Computed values

We ran r²SCAN+U on tetragonal FeTl₃Cl₅ [I4/mcm, no. 140] and found that its largest atomic magnetic moment is 3.49 μB, its magnetization is 0.00 T and its lowest energy among non-FM spin configurations, referenced to FM is -1 meV per magnetic atom.

When orthorhombic MoCrO₄ [Cmmm, no. 65] is calculated with r²SCAN+U, the largest atomic magnetic moment is 2.43 μB, the magnetization is 0.73 T and the lowest energy among non-FM spin configurations, referenced to FM is 23 meV per magnetic atom.

We ran r²SCAN+U on monoclinic RuNi₂Li₃O₆ [C2/m, no. 12] and found that its largest atomic magnetic moment is 1.66 μB, its magnetization is 0.00 T and its lowest energy among non-FM spin configurations, referenced to FM is -25 meV per magnetic atom.

We ran DFT-r2SCAN on tetragonal Ni₂K₃Cl₂F₅ [I4/mmm, no. 139] and found that its largest atomic magnetic moment is 1.66 μB, its magnetization is 0.00 T and its lowest energy among non-FM spin configurations, referenced to FM is -85 meV per magnetic atom.

We ran DFT-r2SCAN on orthorhombic MnCs₃Br₅ [Cmcm, no. 63] and found that its largest atomic magnetic moment is 4.41 μB, its magnetization is 0.00 T and its lowest energy among non-FM spin configurations, referenced to FM is -41 meV per magnetic atom.

When cubic He₂MnMoF₆ [Fm-3m, no. 225] is calculated with DFT-r2SCAN, the largest atomic magnetic moment is 4.17 μB, the magnetization is 0.26 T and the lowest energy among non-FM spin configurations, referenced to FM is -12.7 meV per magnetic atom.

We ran r²SCAN+U on HgZnCrCl4 [I-4] and found that its largest atomic magnetic moment is 3.33 μB, its magnetization is 0.00 T and its lowest energy among non-FM spin configurations, referenced to FM is -80 meV per magnetic atom.

We ran DFT-r2SCAN on triclinic BiAgF₉ [P1, no. 1] and found that its largest atomic magnetic moment is 0.49 μB, its magnetization is 0.00 T and its lowest energy among non-FM spin configurations, referenced to FM is -1 meV per magnetic atom.